First-principles data

1. a Si dangling bond (backed by three C) with added Cl near the interface of SiO2 on the polar faces of 4H-SiC (model 2), 0.8 Å into the 4H-SiC from interface 1, the Si face, (0001), of 4H-SiC against SiO2: HSE06 hybrid DFT (remark: one site in one model) integrated spin density in charge state 0 0.00 μB, distance from the Cl atom to its nearest bonded neighbor, Si, in the 0 charge state 2.018 Å, IAO atomic charge of Cl for the defect in charge state 0 -0.21 e